Task: estimate the HSE06 result for N on O's site near the interface of amorphous Al2O3 on amorphous InGaZn4O7 (0.3 Å into the amorphous Al2O3 from interface 1, at a site bonded to 1 Al + 1 Ga + 2 Zn) (remark: one site in one model; a metastable level; includes a wider rearrangement of the stack; this method missed its lab check; includes rebonding).
Answer: vertical defect level above the valence band edge of amorphous InGaZn4O7, charge state 0 to -1 2.71 eV, E_relax after vertical transition (0 → -1) 1.49 eV, vertical defect level above the valence band edge of amorphous InGaZn4O7, charge state -1 to 0 0.16 eV, E_relax after vertical transition (-1 → 0) 1.06 eV and mass-weighted displacement ΔQ between charge states 0 and -1 13.3 amu^½ Å

Task: estimate the r²SCAN+rVV10 result for ZrO2 (polar orthorhombic, No. 29) doped with La and Ta on 6.25% and 6.25% of the cation sites respectively ((001) film, +2% biaxial strain, Zr28La2Ta2O64 SQS cell, homogeneous polarization switching with polar and spacer layers interchanged) (remark: not checked against measurements; the path passes a structure below both polar states; the band's highest image may be no saddle).
Answer: energy barrier to polarisation reversal, ΔEb 17.6 meV per formula unit

Q: What does HSE06 ΔSCF on r²SCAN geometries give for Al on Ga's site next to Li on Ga's site in β-Ga2O3 (space group C2/m) (charge -2, on the Ga site with 6 O at 1.94 to 2.07 Å, atom: Li with 6 O at 1.97 to 2.29 Å, part of the defect) (remark: such values missed their lab check, which had only other elements)?
A: The Li 1s core-level binding energy shift relative to substitutional Li on the Ga site in charge state -2 is 0.03 eV.

Q: What does r²SCAN+rVV10 give for the etch step I(g) → I (on its neighbour Ge), with the surface's Ge-Ge (the named bond) parted, which frees GeI3 (the first reaction of I• near the Ge-Ge back bond of (*Ge)GeI3) on H-terminated Ge(111) with one H per top-layer Ge atom (surface unit cell of 1.25 nm²) (remark: this method missed its lab check on barriers; a barrierless path may exist; a lower path may exist; another bond may react more easily; semilocal DFT tends to lower or remove radicals' barriers; without the halogen atom's spin-orbit coupling)?
A: The ΔETS (relative to the separated reactants) is 0.18 eV.

Q: What does DD-r²SCAN give for the Te_O defect in corundum (aluminium oxide) (spin state with total moment 0 μB for defect charge +2 and 1 μB for defect charge +1)?
A: The (+2/+1) defect level above the top of the valence band is 4.49 eV and the (+2/+1) defect level below the bottom of the conduction band is 5.66 eV.

Task: estimate the rev-vdW-DF2//r²SCAN+rVV10 result for a neutral Si atom on In's site in clean InSb(110) (1.80 nm² cell) (remark: r2SCAN+rVV10 missed its lab check).
Answer: E_seg (layer 6 → top layer), negative if favorable -0.23 eV, E_seg(6→2), negative = favourable -0.12 eV, ΔE_seg from layer 6 to layer 3, negative when the atom prefers layer 3 -0.11 eV and layer-6-to-layer-4 segregation energy, negative values favour segregation 0.00 eV

Task: estimate the r²SCAN-D4/SMD//B3LYP-D4 result for the aqueous wet-etch step in which two HF together break the Si-O bond of the SiO2 model Si(OSiH3)2(OH)-OH (explicit solvation by 3 extra waters, 1 molar etchant in preassociated form, associative channel) (remark: this method missed its lab check; in ωB97M-V/SMD it lies below a neighboring minimum, so is no barrier from that side).
Answer: G_rel of the 2nd TS (H transfer, 25 °C, reference: reactants at infinite separation) 39.1 kJ mol⁻¹

Q: What does r2SCAN give for an O atom (bonded to 3 In; to 3 In and 1 Ga without the defect; 2.66 Å from the defect) at an O vacancy (charge +2; the missing O was bonded to 3 In and 1 Ga; nearest metals In at 2.4 Å, Ga at 2.5 Å, In at 2.5 Å, In at 2.6 Å and Ga at 3.3 Å) in amorphous InGaO_x (In/Ga = 2/1) (remark: not checked against measurements; a learned potential made the glass; includes a lasting rearrangement of the glass; without the cell's charged background, about 0.2 eV higher per unit of positive charge; with the core hole its sign may differ)?
A: The O 1s XPS binding energy shift (initial-state approximation) referenced to the mean of all O sites in the defect-free film is -0.09 eV and the initial-state O 1s core-level binding energy shift relative to the same atom in the defect-free structure is -0.41 eV.